First-principles data

| formula | symmetry | method | result |
|---|---|---|---|
| Zn15Cr | P-6m2, hexagonal | r2SCAN meta-GGA | mean Bader basin volume V_Bader of Cr 12.8 Å³; mean Bader basin volume V_Bader of Zn 14.2 Å³ |
| Sn4Ga2Mn6Hf | P6/mmm, hexagonal | r2SCAN meta-GGA | mean Bader basin volume V_Bader of Hf 17.1 Å³; mean Bader basin volume V_Bader of Mn 13.7 Å³; mean Bader basin volume V_Bader of Ga 18.7 Å³; mean Bader basin volume V_Bader of Sn 23.7 Å³ |
| Ru2ScSi2 | Pbcm, orthorhombic | r2SCAN meta-GGA | mean Bader basin volume V_Bader of Sc 10.2 Å³; mean Bader basin volume V_Bader of Ru 18.3 Å³; mean Bader basin volume V_Bader of Si 13.1 Å³ |
| Ti3Co5P4 | Pm | r2SCAN meta-GGA | mean Bader basin volume V_Bader of Ti 9.2 Å³; mean Bader basin volume V_Bader of Co 10.8 Å³; mean Bader basin volume V_Bader of P 14.9 Å³ |
| SnCrMg14 | Amm2, orthorhombic | r2SCAN meta-GGA | mean Bader basin volume V_Bader of Mg 14.3 Å³; mean Bader basin volume V_Bader of Cr 49.5 Å³; mean Bader basin volume V_Bader of Sn 48.9 Å³ |
| Zr6Pt7Ga16 | Fm-3m | r2SCAN meta-GGA | mean Bader basin volume V_Bader of Zr 15.5 Å³; mean Bader basin volume V_Bader of Pt 22.0 Å³; mean Bader basin volume V_Bader of Ga 14.6 Å³ |
| BaZr4P6O24 | R-3, rhombohedral | r2SCAN meta-GGA | mean Bader basin volume V_Bader of Ba 26.1 Å³; mean Bader basin volume V_Bader of Zr 10.1 Å³; mean Bader basin volume V_Bader of P 2.7 Å³; mean Bader basin volume V_Bader of O 16.9 Å³ |
| AlNi4Y | Cmmm, orthorhombic | r2SCAN meta-GGA | mean Bader basin volume V_Bader of Y 14.3 Å³; mean Bader basin volume V_Bader of Ni 15.4 Å³; mean Bader basin volume V_Bader of Al 7.2 Å³ |
| SnNaN | P63mc, hexagonal | r2SCAN+rVV10 | mean Bader basin volume V_Bader of Na 9.2 Å³; mean Bader basin volume V_Bader of Sn 25.4 Å³; mean Bader basin volume V_Bader of N 17.0 Å³ |
| Fe5Mn | Amm2, orthorhombic | r2SCAN meta-GGA | mean Bader basin volume V_Bader of Mn 12.3 Å³; mean Bader basin volume V_Bader of Fe 12.7 Å³ |
| CoMnTi2 | P4/mmm, tetragonal | r2SCAN meta-GGA | mean Bader basin volume V_Bader of Ti 9.7 Å³; mean Bader basin volume V_Bader of Mn 15.8 Å³; mean Bader basin volume V_Bader of Co 16.7 Å³ |
| Bi3Ca8Sb3 | C2, monoclinic | r2SCAN+rVV10 | mean Bader basin volume V_Bader of Ca 15.5 Å³; mean Bader basin volume V_Bader of Bi 51.5 Å³; mean Bader basin volume V_Bader of Sb 50.4 Å³ |
| Y8Mg2In | C2/m | r2SCAN meta-GGA | mean Bader basin volume V_Bader of Y 27.0 Å³; mean Bader basin volume V_Bader of Mg 32.6 Å³; mean Bader basin volume V_Bader of In 47.0 Å³ |
| BaCa6O17P4 | R-3m, rhombohedral | r2SCAN meta-GGA | mean Bader basin volume V_Bader of Ba 24.1 Å³; mean Bader basin volume V_Bader of Ca 11.7 Å³; mean Bader basin volume V_Bader of P 2.8 Å³; mean Bader basin volume V_Bader of O 15.2 Å³ |
| Sn2In2SrBa | P63/mmc, hexagonal | r2SCAN meta-GGA | mean Bader basin volume V_Bader of Ba 29.5 Å³; mean Bader basin volume V_Bader of Sr 22.4 Å³; mean Bader basin volume V_Bader of In 32.1 Å³; mean Bader basin volume V_Bader of Sn 42.5 Å³ |
| Mo6InTe6 | C2/m, monoclinic | r2SCAN+rVV10 | mean Bader basin volume V_Bader of In 28.0 Å³; mean Bader basin volume V_Bader of Mo 15.3 Å³; mean Bader basin volume V_Bader of Te 37.7 Å³ |
| CeK2TeO6 | Fm-3m, cubic | r2SCAN meta-GGA | mean Bader basin volume V_Bader of K 17.2 Å³; mean Bader basin volume V_Bader of Ce 15.4 Å³; mean Bader basin volume V_Bader of Te 8.5 Å³; mean Bader basin volume V_Bader of O 14.3 Å³ |
| Cs2Au2VTe4 | C222 | r2SCAN+rVV10 | mean Bader basin volume V_Bader of Cs 37.6 Å³; mean Bader basin volume V_Bader of Au 28.0 Å³; mean Bader basin volume V_Bader of V 12.7 Å³; mean Bader basin volume V_Bader of Te 40.5 Å³ |
| RuCoBa2O6 | I4/mmm, tetragonal | r2SCAN+U | mean Bader basin volume V_Bader of Ba 20.6 Å³; mean Bader basin volume V_Bader of Co 8.5 Å³; mean Bader basin volume V_Bader of Ru 9.3 Å³; mean Bader basin volume V_Bader of O 11.8 Å³ |
| SrPd2Zn4 | P42/mnm | r2SCAN meta-GGA | mean Bader basin volume V_Bader of Sr 18.0 Å³; mean Bader basin volume V_Bader of Pd 22.3 Å³; mean Bader basin volume V_Bader of Zn 15.2 Å³ |
| Ca3Zn4Ge4 | Immm | r2SCAN meta-GGA | mean Bader basin volume V_Bader of Ca 14.5 Å³; mean Bader basin volume V_Bader of Zn 18.6 Å³; mean Bader basin volume V_Bader of Ge 26.6 Å³ |
| Fr2SiF6 | Fm-3m, cubic | r2SCAN meta-GGA | mean Bader basin volume V_Bader of Fr 39.7 Å³; mean Bader basin volume V_Bader of Si 2.3 Å³; mean Bader basin volume V_Bader of F 15.1 Å³ |
| Zr4As3 | I-43d, cubic | r2SCAN meta-GGA | mean Bader basin volume V_Bader of Zr 15.6 Å³; mean Bader basin volume V_Bader of As 24.5 Å³ |
| Mo2Hg2O7 | P2/c, monoclinic | r2SCAN meta-GGA | mean Bader basin volume V_Bader of Hg 25.1 Å³; mean Bader basin volume V_Bader of Mo 9.1 Å³; mean Bader basin volume V_Bader of O 14.1 Å³ |
| AgNiY2 | P4/mmm, tetragonal | r2SCAN meta-GGA | mean Bader basin volume V_Bader of Y 16.5 Å³; mean Bader basin volume V_Bader of Ni 24.4 Å³; mean Bader basin volume V_Bader of Ag 28.4 Å³ |
| ZnNi9Ta2 | P4/mmm, tetragonal | r2SCAN meta-GGA | mean Bader basin volume V_Bader of Ta 12.3 Å³; mean Bader basin volume V_Bader of Ni 11.6 Å³; mean Bader basin volume V_Bader of Zn 10.8 Å³ |
| AgCuSr2Sb2 | P-6m2, hexagonal | r2SCAN+rVV10 | mean Bader basin volume V_Bader of Sr 19.9 Å³; mean Bader basin volume V_Bader of Cu 20.9 Å³; mean Bader basin volume V_Bader of Ag 25.1 Å³; mean Bader basin volume V_Bader of Sb 38.0 Å³ |
| GaAg2Ca5 | I4/mcm, tetragonal | r2SCAN meta-GGA | mean Bader basin volume V_Bader of Ca 17.7 Å³; mean Bader basin volume V_Bader of Ag 41.4 Å³; mean Bader basin volume V_Bader of Ga 62.7 Å³ |
| Ru2Mg2Ge | P4/mbm, tetragonal | r2SCAN meta-GGA | mean Bader basin volume V_Bader of Mg 6.1 Å³; mean Bader basin volume V_Bader of Ru 25.7 Å³; mean Bader basin volume V_Bader of Ge 19.5 Å³ |
| HgMgCs2I6 | P1, triclinic | r2SCAN+rVV10 | mean Bader basin volume V_Bader of Cs 41.9 Å³; mean Bader basin volume V_Bader of Mg 7.1 Å³; mean Bader basin volume V_Bader of Hg 26.7 Å³; mean Bader basin volume V_Bader of I 55.3 Å³ |
| ZnRh3La3 | Cmcm, orthorhombic | r2SCAN meta-GGA | mean Bader basin volume V_Bader of La 22.5 Å³; mean Bader basin volume V_Bader of Rh 24.4 Å³; mean Bader basin volume V_Bader of Zn 16.9 Å³ |
| YNi2Al3 | Cmcm | r2SCAN meta-GGA | mean Bader basin volume V_Bader of Y 16.9 Å³; mean Bader basin volume V_Bader of Ni 23.4 Å³; mean Bader basin volume V_Bader of Al 10.7 Å³ |